Simulation summary

Calculations on Sn on the In site (Sn_{In}) in trigonal Y6RuIn2 (space group No. 157) (substituted fraction x = 1/6) with r2SCAN yield a substitution energy of -0.92 eV. Calculations on In substituting for Mg in half-Heusler MgNiSb (space group F-43m) (1 in 8) with HSE06 yield a substitution energy of 0.48 eV. Calculations on Se substituting for Te in GeBiTe3 (space group P-31m) (1 in 18) with HSE06+D3(BJ) (remark: doubtful: it includes the strain energy of another functional's geometry) yield a substitution energy of -0.30 eV. With r2SCAN, we obtain for Al on the Ge site (Al_{Ge}) (next to 2 Ge and 8 Ti) in monoclinic Ti4TaGe3 (space group No. 15) (substituted fraction x = 1/12) a substitution energy of 0.77 eV. With HSE06, we obtain for Te on the I site (Te_{I}) in monoclinic MgH4O2I2 (space group No. 12) (substituted fraction x = 1/6) a substitution energy of 2.35 eV. Calculations on Hg on the Ga site (Hg_{Ga}) (site 1 of 2) in tetragonal Ga3Al4As7 (space group No. 119) (substituted fraction x = 1/6) with PBEsol yield a substitution energy of 1.48 eV. With HSE06, we obtain for Fe on the Ru site (Fe_{Ru}) in tetragonal V2Ru (space group No. 139) (substituted fraction x = 1/9) (remark: doubtful: it includes the strain energy of another functional's geometry) a substitution energy of 2.15 eV. Calculations on Br substituting for Se (6-fold site) in CsCuZrSe3 (space group Cmcm) (1 in 18) with r²SCAN+rVV10 (remark: doubtful: it includes the strain energy of another functional's geometry) yield a substitution energy of -0.08 eV. Calculations on Al substituting for Zn (site 2 of 2) in Cd2ZnTe3 (space group P1) (1 in 4) with r²SCAN+D3(BJ) yield a substitution energy of 1.15 eV. Calculations on Br on the S site (Br_{S}) (site 2 of 3) in monoclinic Ta2PdS6 (space group No. 12) (substituted fraction x = 1/18) with r²SCAN+D3(BJ)-ATM yield a substitution energy of 0.37 eV. With MACE-MPA-0 (machine-learned potential), we obtain for Cd on the Ga site (Cd_{Ga}) in tetragonal LaAuGa2Al4 (space group No. 123) (substituted fraction x = 1/8) a substitution energy of 0.79 eV. With optB88-vdW, we obtain for W on the Mo site (W_{Mo}) in rhombohedral molybdenum diboride (substituted fraction x = 1/8) (remark: doubtful: it includes the strain energy of another functional's geometry) a substitution energy of 0.29 eV. With r2SCAN, we obtain for Al substituting for Co in CoPd3Si4 (space group Pm) (1 in 4) a substitution energy of 1.70 eV. Calculations on Ge substituting for Al in HfZrInAl (space group P4mm) (1 in 8) with r2SCAN yield a substitution energy of -0.19 eV. Calculations on Ge substituting for Cu in stannite Cu2ZnSiTe4 (space group I-42m) (1 in 10) with r2SCAN (remark: doubtful) yield a substitution energy of 2.20 eV. Calculations on Nb on the Fe site (Nb_{Fe}) (next to 4 Al and 4 Fe) in D03-ordered triiron aluminide (substituted fraction x = 1/24) with TM (remark: doubtful: it includes the strain energy of another functional's geometry) yield a substitution energy of 0.84 eV.